At the r²SCAN level, ordered AlP₀.₂₅Sb₀.₇₅ [Pmm2] ((001)-plane biaxial strain: +2%, cell clamped out of plane) shows a mean electron effective mass of 0.23 electron masses.